[optB88-vdW//rev-vdW-DF2] the reaction acac* + CH3OH* → Hacac* + CH3O* on Ru(0001), Hacac: acetylacetone (enol), acac: acetylacetonate (remark: not checked against measurements): reaction energy E_rxn, non-interacting separate adsorbates = -0.09 eV
[PBE0-D3(BJ) on r2SCAN+rVV10 geometries] hydrogenated amorphous silicon carbonitride (SiCN:H) with 39% H (modelled as Si36N22C28H54), reaction Si-H + HBr → Si-Br + H2 of one molecule with one Si-H bond, at one 1.5 Å bond picked as typical, with the attacked Si bonded to 1 H, 1 N and 2 C, and the leaving H to 1 Si (remark: barely checked against measurements; the glass is a bond-switching model; probably about 0.2 eV too low, to judge by coupled cluster on molecules): transition state energy ETS (referenced to the free gas and pristine glass) = 0.78 eV, activation energy Ea from the lowest-energy pre-reaction state at the bond = 1.32 eV
[PBEsol on HSE06 geometries] quartz (silicon(IV) oxide) in P3_221, O_i-Hf_Si complex, charge -1, spin 1/2, about C1 symmetry, nucleus: Si with 5 O at 1.65 to 1.79 Å, 1.79 Å from the atom with the most spin: spin density integrated over the atom's Voronoi cell = -0.008 electrons
[HSE06 on r2SCAN geometries] amorphous In-Ga-Zn-O (In:Ga:Zn = 2:1:1), O atom (bonded to 2 In and 1 Zn; 3.57 Å from the defect) at interstitial H (charge -1; as H on metal; nearest metals Zn at 1.6 Å, In at 2.1 Å, Ga at 2.7 Å, Zn at 2.8 Å and In at 3.2 Å) (remark: such values missed their lab check; a learned potential made the glass; usually not the lowest form at this charge): oxygen-17 quadrupolar coupling C_Q = 2.69 MHz
[r2SCAN+rVV10] polar orthorhombic (Pca21) Hf0.5Zr0.5O2 with Ti on 6.25% of the cation sites, (001) film at -3% biaxial strain, one quasi-random Hf15Zr15Ti2O64 cell, uniform polarization reversal with the polar and spacer layers swapping roles (remark: not checked against measurements): ΔEsw (switching barrier) = 73.2 meV per formula unit, energy of the switched state relative to the initial state, with the dopant sites unchanged = 0.2 meV per formula unit, switched charge density along c divided by two (Ps) = 65.3 μC/cm²
[ωB97X-D3(BJ)] gaseous Se(iPr)2⁺, doublet, cation of: diisopropylselenium: Hirshfeld charge q(Se) = 0.49 e, Hirshfeld charge on each isopropyl ligand = 0.26 e, Hirshfeld spin density on Se = 0.85, Hirshfeld spin population on each isopropyl ligand = 0.07
[optB88-vdW//rev-vdW-DF2] Al(N(CH3)2)Cl adsorbed on Al/Ni-terminated NiAl(110) (remark: the same calculation in rev-vdW-DF2 missed its lab check): energy of formation from Al(s), CH4(g), NH3(g), HCl(g) and H2(g) = -1.62 eV
[r2SCAN+rVV10] hydroxyl-covered wurtzite-type ZnO(0001) bearing 5.6 bridge-bonded OH groups per square nanometer, surface O atom (bonded to H and Zn, and to In of the adsorbate; donating an H bond to O; 0.6 Å above the adsorbate-free surface's top heavy atom; one of 2 alike) beside reacted InMe3 (split into C2H6In (on O) and CH3 (on Zn)), coverage 0.92 per nm² (remark: the slab has an unscreened polarization field; other products may be lower): bond distance R(O–H) = 0.97 angstrom, bond distance R(O–Zn) = 1.95 angstrom, O–In bond length to the adsorbate = 2.15 angstrom, H···O hydrogen-bond length (as donor) = 2.09 angstrom
[rev-vdW-DF2] Co(tmeda)Cl2 adsorbed on Si-terminated CoSi2(111), tmeda: tetramethylethylenediamine (remark: this method missed its lab check on binding energies; some starts fell apart, so it may be short-lived): harmonic ΔG_ads at 200 °C, 10 Pa = -0.59 eV, harmonic ΔG_ads at 300 °C, 10 Pa = -0.30 eV, harmonic ΔG_ads at 400 °C, 10 Pa = -0.03 eV
[HSE06 on r2SCAN geometries] cubic aluminium arsenide (AlAs) in F-43m, Shockley partial with its Burgers vector at 90° to the dislocation line, Burgers vector 1/6⟨112⟩, line along ⟨110⟩, glide plane (111), core structure: glide set, with the single-period reconstruction, dipole array with cores 20 Å apart (remark: not checked against measurements; the cell has little or no gap, so it may not be converged): average line energy of the Al- and As-terminated dislocation cores, sum of core, elastic strain and fault terms = 0.662 eV/Å
[r2SCAN+rVV10 with PBEsol's Born charges and ε∞] rutile cell of 8 TiO2 formula units with 2 Ti replaced with Sc and 1 O atom removed, lowest arrangement found, (110) film at 0% biaxial strain, space group Imm2, the ideal rutile cell's axes a ≤ b, single domain at 0 K and fixed strain (remark: this method missed its lab check; for one orientation of the dopants; r2SCAN+rVV10 missed a lab check of how strain shifts anatase's soft mode; undoped rutile TiO2 comes out much too soft): through-thickness polarization induced by a 1 MV/cm field (polarity with the stronger response) = 1.63 μC/cm², out-of-plane Wst at 1 MV/cm (softer field polarity) = 0.82 J/cm³
[binary-encounter-Bethe (BEB) theory on Hartree-Fock orbitals with an ωB97M-V threshold] gaseous PH2(SH), name: (sulfanyl)phosphine (remark: not checked against measurements): total EI cross section (70 eV) = 8.51 Å², total EI cross section (100 eV) = 7.90 Å², total EI cross section (200 eV) = 5.84 Å², total EI cross section (500 eV) = 3.24 Å², total EI cross section (1000 eV) = 1.91 Å²